Si3C2 (Cm), -0.8% uniaxial strain along [010] / MEAM (force field) / energy relative to the unstrained cell -1.691 meV/atom / uniaxial stress, positive in tension -5.883 GPa
monoclinic O8PbSi2Sn (Pm) / vdW-DF-cx / calculated band gap 0.66 eV
Sn2Si4C5Ge (Pm) / r2SCAN (remark: doubtful: it includes the strain energy of another functional's geometry) / formation energy 0.24 eV per atom
trigonal GaIn2N4Sc (P3m1), ε_biax = +1.2% in the (0001) plane / PBE / lattice constant a 3.518 Å / lattice constant c 11.10 Å / density 5.589 g/cm³ / mean distance to the nearest neighbour 2.084 Å / shortest distance from N to its first shell of neighbours 1.957 Å / longest distance from N to its first shell of neighbours 2.212 Å
trigonal Cs2F6Ti (P-3m1) / HSE06 / calculated band gap 7.12 eV
monoclinic Ge4Ni2PdRu (Pm) / r2SCAN / volume 14.4 Å³ per atom
orthorhombic GeTe4Zr (Cmc2_1), [001] axis strained by -3.6%, remaining dimensions unchanged / PBE+D3(BJ) / energy relative to the unstrained cell 10.76 meV/atom / uniaxial stress, positive in tension -3.470 GPa
S2Ta, two-dimensional crystal, strained +4% along both in-plane axes / PBEsol / work function 6.09 eV
cubic C4Ti3V (Pm-3m) / SevenNet-0 (machine-learned potential) / lowest optical phonon at the zone centre (negative if imaginary) 173.8 cm⁻¹
trigonal Cd3Mg3SeTe5 (P3m1), +3% [11-20]/[1-100] shear strain / PBE / mean electron effective mass 0.12 electron masses
monoclinic PtTe4V (P2/m), ε_biax = -3% in the (100) plane / PBE+D3(BJ) / lattice constant a 5.846 Å / lattice constant b 3.719 Å / lattice constant c 6.632 Å / density 8.713 g/cm³ / mean distance to the nearest neighbour 2.675 Å / shortest distance from Te to its first shell of neighbours 2.665 Å
ClK / PBE+SOC / hole mass (harmonic mean over directions) 1.702 m_e
MgScSe2I (I-4m2), at 3 GPa / r2SCAN / lowest optical phonon at the zone centre (negative if imaginary) 38.82 cm⁻¹
rhombohedral PtRu3 (R-3m), uniaxial strain ∥ [1-100]: -3% / PBEsol / volume 13.6 Å³ per atom
tetragonal GaN8Sc5Y2 (P4/mmm) / r2SCAN / bulk modulus 197 GPa
Hf3CN2 (P21/m) / PET-OMAD-S (machine-learned potential) (remark: without LO-TO splitting) / highest zone-center phonon frequency 634 cm⁻¹